Computed values

additional Cl atom in a-W36Si14N50, in one cell, at the most stable site, with nearby atoms W 2.51, N 2.67, N 2.69, W 2.72, N 2.82 Å away
functional: DFT (r2SCAN)
remark: a learned potential made the glass
q_Bader(Cl): -0.58 e
Cl partial volume (approx.): 6.9 Å3
max. displacement u_max of the host atoms (reached by N): 1.07 Å

orthorhombic rhodium silicide [Pnma, no. 62], Cl interstitial, another low-energy configuration, substitutional Cl on the Si sublattice with the ejected Si left off-lattice, Cl with 6 Rh and 1 Si neighbors and 0.48 Å from the closest Si site of the perfect crystal
functional: DFT (r2SCAN)
Cl Bader charge: -0.44 e
QTAIM atomic basin volume of Cl: 14.6 Å3

clean (111) surface of silver, Cl atom (bonded to 3 Ag of the surface) of the adsorbed product of the step MoCl5 → MoCl4* + Cl*, adsorption density 0.87 nm⁻²
functional: r2SCAN on r2SCAN+rVV10 geometries
remark: may be in another magnetic state; the product may have lower forms
Cl Bader charge (ground state): -0.53 e
Bader charge of Cl with the core hole (hole charge included): 0.01 e
adsorbate's uptake of Bader electrons in response to core ionisation (overstates the charge transfer): 0.67

bare Mo(110), Cl atom (in Cl3OW; bonded to W) of reacted WOCl4 (split into Cl3OW (on Mo) and Cl (on Mo)), coverage 0.89 per nm²
functional: r2SCAN on r2SCAN+rVV10 geometries
remark: other products may be lower
Cl Bader charge (ground state): -0.56 e
Bader charge of Cl with the core hole (hole charge included): 0.01 e
adsorbate's uptake of Bader electrons in response to core ionisation (overstates the charge transfer): 0.84

pristine (-111) facet of m-HfO2, Cl atom (bonded to Ta; Cl-Ta 2.31 Å; one of 2 alike) of intact adsorbed TaCl5, adsorption density 0.76 nm⁻²
functional: r2SCAN on r2SCAN+rVV10 geometries
Cl Bader charge (ground state): -0.52 e
Bader charge of Cl with the core hole (hole charge included): 0.10 e
adsorbate's uptake of Bader electrons in response to core ionisation (overstates the charge transfer): 0.17
max–min spread in initial-state Cl 2p3/2 chemical shifts among like atoms: 0.17 eV

bare W(110), Cl atom (in AlCl2; bonded to Al) of the adsorbed product of the step AlCl3 → AlCl2* + Cl*, coverage 0.88 per nm²
functional: r2SCAN on r2SCAN+rVV10 geometries
remark: the product may have lower forms
Cl Bader charge (ground state): -0.80 e
Bader charge of Cl with the core hole (hole charge included): -0.06 e
adsorbate's uptake of Bader electrons in response to core ionisation (overstates the charge transfer): 0.73

bare InP(110), Cl atom (in Cl2HSi; bonded to Si; one of 2 alike) of reacted SiHCl3 (split into Cl2HSi (on P) and Cl (on In)), coverage 0.68 per nm²
functional: r2SCAN on r2SCAN+rVV10 geometries
remark: other products may be lower
Cl Bader charge (ground state): -0.75 e
Bader charge of Cl with the core hole (hole charge included): -0.03 e
adsorbate's uptake of Bader electrons in response to core ionisation (overstates the charge transfer): 0.35

Ti2AlN [P63/mmc], interstitial Cl, most stable site, Cl next to 2 Ti and 3 Al
functional: DFT (r2SCAN)
Cl Bader charge: -1.35 e
QTAIM atomic basin volume of Cl: 18.7 Å3